Computed values

According to DFT-PBEsol, VO2(R) (90° spin-spiral state) has a total energy difference ΔE relative to the FM-initialised state of 47.32 meV per V atom.